MgBi2Te4 (R-3m, #166), sheared by +2.4% between the [0001] and [1-100] axes by r²SCAN+D3(BJ) -> calculated minimum direct energy gap 1.025 eV